Computed values

PBEsol run on perovskite phase of SrTiO3, (001) film at -1% biaxial strain, space group I4cm, pseudocubic axes a ≤ b (remark: not checked against measurements) finished: lattice parameter a = 3.854 angstrom, cell length b = 3.854 angstrom, lattice parameter c = 3.937 angstrom, formula-unit volume = 58.48 Å^3, average M–X–M angle between connected octahedra = 171.0 °
r2SCAN+rVV10 run on polar o-ZrO2 with 6.25% of the cations replaced by Y and 1.56% of the O sites left vacant as compensation, (111) film at +1% biaxial strain, one quasi-random Zr30Y2O63 cell (remark: not checked against measurements) finished: lattice parameter a = 5.298 angstrom, b-axis length = 5.097 angstrom, lattice constant c = 5.131 angstrom
PBEsol run on wurtzite ZnO with La on 4.17% of the cation sites and compensating vacancies on 2.08% of the cation sites, stress-free, one quasi-random Zn45La2O48 cell (remark: not checked against measurements) finished: lattice parameter a = 3.241 angstrom, lattice constant c = 5.253 angstrom
PBEsol run on MgHg [No. 221] finished: lattice parameter a = 3.437 angstrom; vs expt.: a = 3.44 Å (CsCl type)